Calculated properties

[r2SCAN meta-GGA] Ba7Au2N2 in C2/m: Ba–N nearest-neighbor distance = 2.52 Å, Ba–Au nearest-neighbor distance = 3.32 Å
[r2SCAN meta-GGA] cubic YRhPdIn in F-43m: Rh–In nearest-neighbor distance = 2.89 Å, Y–Pd nearest-neighbor distance = 2.89 Å, Y–Rh nearest-neighbor distance = 2.89 Å
[r2SCAN meta-GGA] Ag3Au3Al2 in P-62m: Au–Al nearest-neighbor distance = 2.67 Å, Ag–Al nearest-neighbor distance = 2.89 Å
[r2SCAN meta-GGA] trigonal SrNbVO₆ in P3: V–O nearest-neighbor distance = 1.74 Å, Nb–O nearest-neighbor distance = 1.87 Å, Sr–O nearest-neighbor distance = 2.51 Å
[r2SCAN+U] YCr3O9 in P1: Cr–O nearest-neighbor distance = 1.56 Å, Y–O nearest-neighbor distance = 2.21 Å
[r2SCAN+U] Co3B7O13I in R3c: B–O nearest-neighbor distance = 1.37 Å, Co–O nearest-neighbor distance = 2.03 Å, Co–I nearest-neighbor distance = 2.81 Å
[r2SCAN meta-GGA] tetragonal Sr₂PdPt₃As₄ in P-4m2: Pt–As nearest-neighbor distance = 2.51 Å, Pd–As nearest-neighbor distance = 2.59 Å, Sr–As nearest-neighbor distance = 3.34 Å
[r2SCAN+rVV10] hexagonal W₃MoSe₂S₆ in P-6m2: Mo–S nearest-neighbor distance = 2.41 Å, W–S nearest-neighbor distance = 2.41 Å, W–Se nearest-neighbor distance = 2.51 Å
[r2SCAN meta-GGA] rhombohedral ScMgB in R-3m: closest B–B contact distance = 1.83 Å, Sc–B nearest-neighbor distance = 2.50 Å, closest Mg–Mg contact distance = 3.17 Å
[r2SCAN+rVV10] tetragonal Tl₂SeBr₆ in I4/m: Se–Br nearest-neighbor distance = 2.57 Å, Tl–Br nearest-neighbor distance = 3.43 Å
[r2SCAN meta-GGA] cubic HgSc₂S₄ in Fd-3m: Hg–S nearest-neighbor distance = 2.54 Å, Sc–S nearest-neighbor distance = 2.59 Å
[r2SCAN+rVV10] monoclinic KAsBr₄ in C2/c: As–Br nearest-neighbor distance = 2.43 Å, K–Br nearest-neighbor distance = 3.21 Å